Simulation summary

We ran B3LYP-D4/C-PCM with no outer waters on TiO2Cl(OH)²⁻ (aq) (tetrahedral, singlet) and found that its d(Ti–Cl) is 2.389 Å, its d(Ti–O_oxo) is 1.728 Å and its Ti–O(hydroxo) bond length is 1.921 Å.